First-principles data

## BiSbSeTe2 (P2/m)
LDA results
arithmetic mean of the Voigt and Reuss shear moduli: 24.35 GPa
E_VRH: 60.68 GPa
polycrystalline Poisson's ratio ν (Hill average): 0.246